With OFR2, we obtain for V_Sb× in tetragonal La2 Sb2 Y1 (P4/mbm, no. 127) (30-atom cell, from the pure elements) (remark: doubtful: it includes the strain energy of another functional's geometry) a formation energy of 3.96 eV.
Calculations on a (110) slab of cubic Al1 Co1 Rh2 (Fm-3m, no. 225) (6.3 Å film) with HSE06 yield a calculated band gap of 0.00 eV.
Calculations on O_i× in tetragonal Nb1 Pd1 Ti1 Zn1 (P4mm, no. 99) (32-atom cell, from the pure elements) with r²SCAN yield a formation energy of -4.68 eV.
Calculations on a (010) slab of monoclinic F4 Li1 Mn1 (P21/c, no. 14) (9.3 Å film) with GGA-PBEsol yield a net magnetic moment of 0.67 μB/atom.